pair of neutral As and Pb atoms in vacuum, for the lowest state found, signed by the polarity of the lead end; scalar-relativistic r²SCAN; dipole moment with the atoms 0.8 Å apart -0.99 D; dipole moment with the atoms 0.9 Å apart -0.62 D; dipole moment with the atoms 1 Å apart -0.42 D; dipole moment with the atoms 1.1 Å apart -0.19 D; dipole moment with the atoms 1.2 Å apart 0.03 D; dipole moment with the atoms 1.3 Å apart 0.23 D
an isolated pair of neutral Kr and Rh atoms, lowest electronic state found, positive if the Rh end is positive; scalar-relativistic r²SCAN; dipole moment with the atoms 2.2 Å apart -0.16 D; dipole moment with the atoms 2.4 Å apart -0.56 D; dipole moment with the atoms 2.6 Å apart -2.24 D; dipole moment with the atoms 2.8 Å apart -1.82 D; dipole moment with the atoms 3 Å apart -1.41 D
gaseous SbMe, name: methylantimony; ωB97M-V without VV10//ωB97X-D3(BJ); dipole moment 0.73 D
pair of neutral Zn and Cs atoms in vacuum, for the lowest state found, signed by the polarity of the cesium end; scalar-relativistic r²SCAN; dipole moment with the atoms 2.2 Å apart 7.19 D; dipole moment with the atoms 2.4 Å apart 7.41 D; dipole moment with the atoms 2.6 Å apart 7.74 D; dipole moment with the atoms 2.8 Å apart 8.14 D; dipole moment with the atoms 3 Å apart -0.43 D; dipole moment with the atoms 3.25 Å apart 0.34 D
gaseous TiCl2(OH)2, name: dichlorodihydroxotitanium; ωB97M-V without VV10//ωB97X-D3(BJ); dipole moment 3.22 D
gaseous CCl2, name: dichloromethylene; ωB97M-V without VV10//ωB97X-D3(BJ); dipole moment 1.15 D; isotropic static electronic polarizability 6.50 Å3
gaseous MgCl(NMe2), name: chloro(dimethylamido)magnesium; ωB97M-V without VV10//ωB97X-D3(BJ); dipole moment 1.86 D
gaseous Ti(SiHCl2)Cl3; ωB97X-D3(BJ); dipole moment 1.23 D